BaP2B2O7 (space group R-3m, no. 166) by PET-OMAD-S (machine-learned potential) → bulk modulus B 107 GPa
TaVGe2Si2 (space group C2/m, no. 12) by MACE-MPA-0 (machine-learned potential) → bulk modulus B 159 GPa